Calculated properties

| Crystal | System | Theory | Remark | Result |
|---|---|---|---|---|
| a-InGaZnO$_4$ (low density, 5.24 g/cc) | O atom (bonded to 2 In and 1 Ga; 2.68 Å from the defect) at an O vacancy (charge 0; the missing O was bonded to 1 Ga and 3 Zn; nearest metals Ga at 1.6 Å, Zn at 1.7 Å, Zn at 2.5 Å, Zn at 2.6 Å and Zn at 3.7 Å) | LAK on r2SCAN geometries | such values missed their lab check; a learned potential made the glass | ¹⁷O quadrupole coupling constant (C_Q) 5.52 MHz |
| amorphous SiO$_2$ terminated with free OH groups at 1.4 per nm² | etch step (*O)2SiF2 + Cl2(g) → (*O)SiClF2 + *OCl (Cl2 breaking the Si-O back bond; once the site has reacted with 1 HF), reacting Si: initial d(Si-F) = 1.58, 1.58 Å, d(Si-O) = 1.59, 1.60 Å, 1.59 Å bond broken, 1.45 nm² supercell | rev-vdW-DF2//r2SCAN+rVV10 | not checked against measurements; one patch of a glass that a learned potential made; one site of one small amorphous model; the surface is metastable, as it has a lower form | adsorption energy ΔE$_{ads}$ of the unreacted species (more negative = more strongly bound) -0.35 eV; product energy relative to the separated reactants 1.18 eV; reaction energy at the most favourable site found (product relative to separated reactants) 1.15 eV |